DFT results

MgCdP4 (space group Pc) was studied in TASK, where its theoretical excess of the least direct gap over the band gap in TASK equals 0.26 eV. Within r2SCAN meta-GGA, the Tc5Si3 (110) surface (space group I4/mcm) is found to have a work function of 4.86 eV. LiTlS2 (space group I-42d) was studied in r²SCAN+rVV10, where its bulk modulus equals 39 GPa. Within HSE06 hybrid DFT, CoBO3 (space group R-3c) (wavelength: 193) is found to have a refractive index at 193 nm on HSE06's bands of 2.30 and a birefringence at 193 nm on HSE06's bands of 0.067. InGaS2 (space group R3m) was studied in HSE06 hybrid DFT, where its net magnetic moment equals 0.00 μB per atom. Within r²SCAN+rVV10, the Ga3OCl5 (01-1) surface (space group P-1) (remark: perhaps lowered by a distortion) is found to have a surface energy of 0.17 J/m². Ti3V2O6 (space group C2/m) was studied in r2SCAN meta-GGA, where its volume equals 10.2 Å³ per atom. Within ensemble Monte Carlo (on r²SCAN's valleys corrected by HSE06), CuCd2AlTe4 (space group I-4) (bands: hse06, direction: fastest, kelvin: 300, field: 100, length: 50) is found to have a mean velocity of electrons over their first 50 nm at 100 kV/cm of 3.71 10⁷ cm/s and an electron mobility along the field by Monte Carlo of 1400 cm²/(V s). Within r2SCAN meta-GGA, the (101) surface of strontianite (SrCO3) (space group Pnma) is found to have an ionization potential of 5.53 eV. Within r2SCAN meta-GGA, Ca3LaTa4C2N6 (space group R-3m) is found to have a net magnetic moment of 0.00 μB per atom. BaCaSi (space group P4/nmm) was studied in rev-vdW-DF2, where its formation energy equals -0.48 eV per atom. Within r²SCAN+rVV10, Si2(CN2)N2 (space group Aea2) is found to have a formation energy of -0.80 eV per atom. SrCoSi3 (space group I4mm) was studied in r2SCAN meta-GGA, where its volume equals 16.8 Å³ per atom. Rb2NpO4 (space group I4/mmm) was studied in r²SCAN+U, where its theoretical least direct gap equals 2.20 eV. Fe3Pt (space group Fm-3m) was studied in DFT (PBEsol), where its phonon-limited resistivity at 300 K along the best direction equals 3.67 μΩ cm, its mean spin polarisation of a current that phonons alone scatter equals 92 %, its size of the mean spin polarisation of a current that phonons alone scatter equals 92 % and its largest spin polarisation along any direction of a current that phonons alone scatter equals 92 %. Experiment gives WSe2 (P63/mmc) a formation enthalpy of -190.2 kJ/mol, or -0.6571 eV/atom (298.15 K, third-law evaluation of vapour pressures at 1173-1423 K, uncertainty 10 kJ/mol, Knudsen effusion). 2H-WSe2 was studied in r²SCAN+D4, where its formation energy equals -0.62 eV per atom.